Computed values

Cu₃PS₂Se₂ in Pmn2₁, #31, substitutional boron on the phosphorus site (BP) | r²SCAN, against HSE06's band edges | acceptor level position above E_v: 0.09 eV | deepest defect energy level (above the VBM or below the CBM, whichever is closer): 0.35 eV | defect emission peak energy: 1.19 eV | classical carrier capture barrier ΔE_b: 9.39 eV
Fe₁₃Ge₂ in P1̄, #2, (2 1 2)-oriented surface | r2SCAN | surface energy γ: 2.15 J/m2
Hf8C2O in C2/m, interstitial S | r2SCAN | S–host binding energy for a single guest atom: 2.17 eV | change in cell volume induced by one extra sulfur atom: 11.9 Å3 | S-induced change in net cell magnetic moment (one atom added): 0.00 μB
Zr6FeAl2 in P-62m | PBEsol | K_0: 111 GPa
Th2Zn17-type Al₂Fe₁₅Sm₂, (101̄1)-oriented surface | r2SCAN | r²SCAN adsorption energy of F: -2.21 eV
Hf₄N₄Ta in I4/m, #87, (3 1 0)-oriented surface | r2SCAN | surface energy γ: 1.84 J/m2
HfMgN₂ in I4₁/amd, #141, substitutional lithium on the magnesium site (LiMg) | derived from HSE06 and from a hydrogen-like model (on r²SCAN's band mass) | distance from the dopant's acceptor transition level to the nearer of the VBM and CBM: 0.00 eV
In₂Pt₅ in Cccm, #66 | r2SCAN | rigidity modulus: 54 GPa | modulus of elasticity: 149 GPa
Ti3C2 in P-3m1, (01-12) surface | r2SCAN | work function Φ: 3.80 eV
BiGeNaTe₃ in P3m1, #156, neutral tellurium vacancy (VTe) | r²SCAN+rVV10 | ΔM_tot per vacancy: 0.00 μB
AlGaS₄Zn in I4̄, #82 | HSE06 | theoretical energy gap: 4.13 eV
MoPt₃Si₄ in Pnma, #62, dilute-limit Sb incorporation | r2SCAN | solution enthalpy ΔH_sol of antimony: 1.08 eV | enthalpy of dissolution per Sb atom at saturation: 1.42 eV | Sb-induced volume change per dopant atom: 9.9 Å3 | heat of solution at saturation minus that from the element: 0.34 eV
InMg₁₆O₂₄Sr₇ in Fmm2, #42 | PBE0 (remark: the magnetic order is undecided) | largest local moment: 0.15 μB | volume magnetization μ_0M: 0.02 T
Ag₂AlInSe₄ in I4̄, #82 | r²SCAN+rVV10 | magnetic moment: 0.00 μB/atom
AuSbSr₂ in Fm3̄m, #225 | HSE06 | theoretical min. direct gap: 0.98 eV | theoretical electronic band gap E_g with SOC included: 0.71 eV
B₃N₆NaSr₄ in Im3̄m, #229 | r²SCAN+U, at the ground state's structure | estimated E_C − E_5d(Ce³⁺): -0.03 eV
GeSe₂ in Fdd2, #43, substitutional gallium on the germanium site (GaGe) | the study of a defect (r²SCAN+rVV10, along one configuration coordinate) | Huang–Rhys parameter S of the defect center: 26.4 | acceptor-related photoluminescence bandwidth (room temperature): 0.39 eV
B₄Cr₂V in Immm, #71 | r2SCAN | largest local moment: 1.23 μB | volume magnetization μ_0M: 0.00 T | spin polarization ratio at the Fermi energy (absolute value): 0.00 % | energy of the lowest non-ferromagnetic order relative to the ferromagnetic state: -41 meV per magnetic atom
ThAg2 in P6/mmm, (11-22) surface | r²SCAN+rVV10 | surface energy γ: 1.45 J/m2
IrNi₃Si₄ in P2₁/m, #11, (0 1 1)-oriented surface, non-spin-polarized | RPBE | work function Φ: 4.54 eV
Ca3PbTi4O12 in Pm | a fit to the RPA's screening (on r²SCAN's bands) | range-separation parameter: 1.42 Å⁻¹
Cd₁₅Mg₈S₂₄Si in P1, #1, (1 1 1̄)-oriented surface | r2SCAN | surface energy γ: 0.43 J/m2
GaV₃ in Fm3̄m, #225, non-spin-polarized | r2SCAN | mass per unit volume: 6.87 g cm⁻³ | crystal binding energy relative to isolated atoms: 4.37 eV per atom | electronic density of states at the Fermi level N(E_F): 0.519 per eV per atom; vs observed: GaV3 (Pm-3n): density 6.64 g/cm³ (x-ray lattice parameters)
GaHfNi in P6̄2m, #189 | r2SCAN | mass per unit volume: 11.20 g cm⁻³ | signed distance to the hull of all other phases (positive above): -64 meV/atom | crystal binding energy relative to isolated atoms: 5.29 eV per atom | electronic density of states at the Fermi level N(E_F): 0.25 per eV per atom